transition-state theory on rev-vdW-DF2//r²SCAN+rVV10 predicts that the reaction [C6H17N2Si]* + Ti(NMe2)4 → NMe2* + [C6H17N2Si]Ti(NMe2)3* (Ti(NMe2)4 = tetrakis(dimethylamido)titanium) at a full inhibitor layer of bis(dimethylamino)dimethylsilane (bound by SiMe2(NMe2)2 → SiC6H17N2* + ½ H2; 1.9 per nm²), less one molecule per cell, on clean Ru(0001) surface (1.57 nm² slab cell, gas phase at 10 Pa) (remark: not checked against measurements; from a constrained structure, not a true saddle; the final products' energy is unknown; with estimated vibrations) has a log10(r_net / s⁻¹) per site at 150 °C, competing reactions neglected of -25.1, a log10(r_net / s⁻¹) per site at 250 °C, competing reactions neglected of -21.6 and a log10(r_net / s⁻¹) per site at 350 °C, competing reactions neglected of -19.2.
transition-state theory on r²SCAN+rVV10 predicts that the reaction MoO2Cl* + H2 → MoHO2* + HCl on amorphous HfO2 (6.7 OH per nm²) that has undergone O-H* + MoO2Cl2 → O-MoO2Cl* + HCl (1.19 nm² slab cell, gas phase at 10 Pa) (remark: not checked against measurements; no saddle was found; one patch of a glass that a learned potential made) has a log10(r_net / s⁻¹) per site at 150 °C, competing reactions neglected of -13.2, a log10(r_net / s⁻¹) per site at 250 °C, competing reactions neglected of -10.0, a log10(r_net / s⁻¹) per site at 350 °C, competing reactions neglected of -7.8 and a log10(r_net / s⁻¹) per site at 450 °C, competing reactions neglected of -6.3.
transition-state theory on rev-vdW-DF2//r²SCAN+rVV10 gives the reaction HfCp2Me2 → Hf(C5H5)2Me* + Me* (HfCp2Me2 = bis(cyclopentadienyl)dimethylhafnium) at a full inhibitor layer of aniline (bound by aniline → C6H6N* + ½ H2; 2.0 per nm²), less one molecule per cell, on clean W(110) surface (1.48 nm² slab cell, gas phase at 10 Pa) (remark: not checked against measurements; the product can fall back, so it assumes a further step that takes 1 s; with estimated vibrations) a log10(r_net / s⁻¹) per site at 150 °C, competing reactions neglected of -7.2, a log10(r_net / s⁻¹) per site at 250 °C, competing reactions neglected of -6.1 and a log10(r_net / s⁻¹) per site at 350 °C, competing reactions neglected of -7.5.
transition-state theory on r²SCAN+rVV10 gives the reaction TiCl4 → TiCl3* + Cl* at a full inhibitor layer of acetylacetone (enol) (bound by Hacac → C5H7O2* + ½ H2; 3.4 per nm²) on bare TiN(100) surface (1.78 nm² slab cell, gas phase at 10 Pa) (remark: not checked against measurements; the adsorbed precursor is ionized, so this holds only at about one per cell; the product can fall back, so it assumes a further step that takes 1 s; with estimated vibrations) a log10(r_net / s⁻¹) per site at 150 °C, competing reactions neglected of -10.2, a log10(r_net / s⁻¹) per site at 250 °C, competing reactions neglected of -10.7 and a log10(r_net / s⁻¹) per site at 350 °C, competing reactions neglected of -11.1.
transition-state theory on HSE06-D3(BJ)//r²SCAN+rVV10 gives the reaction N-H* + Hf(NMe2)4 → N-Hf(NMe2)3* + HNMe2 (Hf(NMe2)4 = tetrakis(dimethylamido)hafnium) at a full inhibitor layer of (dimethylamino)trimethylsilane (bound by SiMe3(NMe2) + H* → SiC3H9* + C2H7N; 2.0 per nm²) on β-Si3N4(0001) slab carrying 6.0 OH and 6.0 NH surface groups per nm² (1.50 nm² slab cell, gas phase at 10 Pa) (remark: not checked against measurements; from a constrained structure, not a true saddle; the final products' energy is unknown; the slab has a lower form; with estimated vibrations) a log10(r_net / s⁻¹) per site at 150 °C, competing reactions neglected of -66.7, a log10(r_net / s⁻¹) per site at 250 °C, competing reactions neglected of -54.5 and a log10(r_net / s⁻¹) per site at 350 °C, competing reactions neglected of -46.2.
transition-state theory on rev-vdW-DF2//r²SCAN+rVV10 predicts that the reaction O-[C6H11]* + Ru(EtCp)2 → O-Ru(EtCp)* + [C6H11]EtCp (Ru(EtCp)2 = bis(ethylcyclopentadienyl)ruthenium) at a full inhibitor layer of 3-hexyne (bound by hexyne + H* → C6H11*; 2.7 per nm²), less one molecule per cell, on a-TiO2 with an OH site density of 4.1 sites/nm² (1.46 nm² slab cell, gas phase at 10 Pa) (remark: not checked against measurements; an unconfirmed saddle; one patch of a glass that a learned potential made; with estimated vibrations) has a log10(r_net / s⁻¹) per site at 150 °C, competing reactions neglected of -18.8, a log10(r_net / s⁻¹) per site at 250 °C, competing reactions neglected of -14.9 and a log10(r_net / s⁻¹) per site at 350 °C, competing reactions neglected of -12.5.
transition-state theory on rev-vdW-DF2//r²SCAN+rVV10 predicts that the reaction Hf(OtBu)4 → C16H35HfO4* + H* (by C-H scission; Hf(OtBu)4 = tetrakis(tert-butoxo)hafnium) on clean Mo(110) surface (1.54 nm² slab cell, gas phase at 10 Pa) (remark: this method missed its lab check on sticking probabilities; with estimated vibrations) has a log10(r_net / s⁻¹) per site at 150 °C, competing reactions neglected of 4.1, a log10(r_net / s⁻¹) per site at 250 °C, competing reactions neglected of 4.0, a log10(r_net / s⁻¹) per site at 350 °C, competing reactions neglected of 4.0 and a log10(r_net / s⁻¹) per site at 450 °C, competing reactions neglected of 4.0.
transition-state theory on r²SCAN+rVV10 gives the reaction Hf(NMe2)4 → Hf(NMe2)3* + NMe2* (Hf(NMe2)4 = tetrakis(dimethylamido)hafnium) at a full inhibitor layer of aniline (bound by aniline + OH* → C6H6N* + H2O; 4.2 per nm²) on Cu2O(100) surface bearing 5.6 bridging OH groups per nm², representing the native oxide of copper (1.43 nm² slab cell, gas phase at 10 Pa) (remark: not checked against measurements; from a constrained structure, not a true saddle; the final products' energy is unknown; with estimated vibrations) a log10(r_net / s⁻¹) per site at 150 °C, competing reactions neglected of -57.2, a log10(r_net / s⁻¹) per site at 250 °C, competing reactions neglected of -47.3 and a log10(r_net / s⁻¹) per site at 350 °C, competing reactions neglected of -40.6.
transition-state theory on HSE06-D3(BJ)//r²SCAN+rVV10 gives the reaction Mo(CO)6 → Mo(CO)5* + CO at a full inhibitor layer of benzotriazole (bound by benzotriazole + OH* → C6H4N3* + H2O; 2.1 per nm²), less one molecule per cell, on amorphous SiO2 with 4.1 OH per nm² (1.45 nm² cell, gas at 10 Pa) (remark: not checked against measurements; one patch of a glass that a learned potential made; the reference layer relaxed to a lower form; the slab has a lower form; with estimated vibrations) a log10(r_net / s⁻¹) per site at 150 °C, competing reactions neglected of -8.7, a log10(r_net / s⁻¹) per site at 250 °C, competing reactions neglected of -7.0 and a log10(r_net / s⁻¹) per site at 350 °C, competing reactions neglected of -5.8.
transition-state theory on ωB97M-V//r²SCAN+rVV10 gives the reaction O-[C3H9Si]* + Ru(EtCp)2 → O-Ru(EtCp)* + [C3H9Si]EtCp (Ru(EtCp)2 = bis(ethylcyclopentadienyl)ruthenium) at a full inhibitor layer of (dimethylamino)trimethylsilane (bound by SiMe3(NMe2) + H* → SiC3H9* + C2H7N; 3.0 per nm²) on hydroxylated monoclinic ZrO2(-111), with 4.5 bridging OH per nm² (1.33 nm² cell, gas at 10 Pa) (remark: not checked against measurements; from a constrained structure, not a true saddle; the final products' energy is unknown; with estimated vibrations) a log10(r_net / s⁻¹) per site at 150 °C, competing reactions neglected of -75.1, a log10(r_net / s⁻¹) per site at 250 °C, competing reactions neglected of -61.1 and a log10(r_net / s⁻¹) per site at 350 °C, competing reactions neglected of -51.6.
transition-state theory on r²SCAN+rVV10 gives the reaction [C5H9O2]* + Hf(NMe2)4 → NMe2* + [C5H9O2]Hf(NMe2)3* (Hf(NMe2)4 = tetrakis(dimethylamido)hafnium) at a full inhibitor layer of pivalic acid (bound by tBuCOOH → C5H9O2* + ½ H2; 3.4 per nm²), less one molecule per cell, on clean Cu(111) surface (1.48 nm² slab cell, gas phase at 10 Pa) (remark: not checked against measurements; a product has no bond to the surface, and might desorb; an unconfirmed saddle; the product can fall back, so it assumes a further step that takes 1 s; with estimated vibrations) a log10(r_net / s⁻¹) per site at 150 °C, competing reactions neglected of -6.4, a log10(r_net / s⁻¹) per site at 250 °C, competing reactions neglected of -4.5 and a log10(r_net / s⁻¹) per site at 350 °C, competing reactions neglected of -6.4.
transition-state theory on optB88-vdW//r²SCAN+rVV10 gives the reaction C3H9Si* + H2 → C3H10Si + H* at a full inhibitor layer of chlorotrimethylsilane (bound by SiMe3Cl + H* → SiC3H9* + HCl; 2.7 per nm²) on amorphous Al2O3 with 7.2 OH per nm² (1.11 nm² cell, gas at 10 Pa) (remark: r2SCAN+rVV10 missed its lab check on layers' densities and losses; one patch of a glass that a learned potential made; the slab has a lower form; with estimated vibrations) a log10(r_net / s⁻¹) per site at 150 °C, competing reactions neglected of -25.9, a log10(r_net / s⁻¹) per site at 250 °C, competing reactions neglected of -20.5, a log10(r_net / s⁻¹) per site at 350 °C, competing reactions neglected of -16.8 and a log10(r_net / s⁻¹) per site at 450 °C, competing reactions neglected of -14.2.